Simulation summary

Compound	Case	Functional	Remark	Fermi level, counted upwards from the conduction band minimum, at which the ion takes two electrons and parts into a neutral O vacancy and a distant ion (charge +1) [eV]
O-site Cl dopant in low-density a-InGaZnO4 (4.75 g/cc)	host O site with Ga/Zn/In/In neighbours originally at 1.88/2.01/2.26/2.45 Å	HISS	a learned potential made the glass; not checked against measurements; one site in one model	-0.30
F on O's site in amorphous In-Ga-Zn oxide (In:Ga:Zn = 1:1:2)	mean over sites	DD-PBE0	a learned potential made the glass; not checked against measurements	-0.10
substitutional F on the O site in amorphous In-Ga-O (In:Ga = 2:1)	on a host O site, original nearest neighbours Ga (1.87 Å), Ga (1.89 Å), In (2.41 Å) and In (2.47 Å)	HSE06 (relaxed in HSE06)	a learned potential made the glass; not checked against measurements; one site in one model; includes a lasting rearrangement of the glass	0.94